DFT results

| formula | symmetry | case | method | r2SCAN BTE lattice thermal conductivity at 300 K, averaged over x, y and z [W/m·K] | smallest principal value of the lattice thermal conductivity tensor at 300 K from the Boltzmann transport equation with r²SCAN [W/m·K] | max-to-min anisotropy ratio of the phonon thermal conductivity at 300 K from r²SCAN BTE calculations | mean ratio of phonon line width to phonon frequency at 300 K (DFT-BTE, r2SCAN) [%] | fractional contribution of intermode tunnelling to κph at T = 300 K from the phonon Boltzmann equation in r2SCAN [%] |
|---|---|---|---|---|---|---|---|---|
| triclinic Zn11SiSb10 | P1 | temperature: 300 | Boltzmann equation in r2SCAN | 1.69 | 1.57 | 1.17 | 4.96 | 11.80 |